Compound	Symmetry	Case	Functional	Calculated electronic band gap [eV]
SnGe2Si5	P-42m	-	r²SCAN-L	0.39
FePt$_{3}$Ga	#15	-	HISS	0.00
Sc2CoSiGe	C2/m	-	LDA	0.00
(001) TlMnCl$_{3}$ surface	#62	film 21.7 angstroms in thickness	HSE12s	3.74
NbMoRuC	P-6m2	(11-20) surface, 6.0 Å film	HSE06	0.00
(001) YCo$_{2}$In surface	#51	film 7.1 angstroms in thickness	PBEsol+DMFT	0.00
Ba$_{2}$LaAg$_{6}$	-	(10$\bar{1}$0)-oriented film, ~7 Å thick ({11-20} of the parent hexagonal lattice)	HISS	0.00
(110) Sc$_{2}$RuZn$_{2}$ surface	#139	film 6.8 angstroms in thickness	HISS	0.00
CrPtNi3	C2/m	(010) surface, 5.4 Å film	HSE06	0.00
(11$\bar{2}$0) RuRhCoAl surface	#156	film 4.1 angstroms in thickness	PBEsol	0.00
(100) Ta$_{4}$W surface	#87	film 3.6 angstroms in thickness	LDA	0.00
Li$_{4}$CaSb$_{2}$	#166	-	HISS+SOC	1.21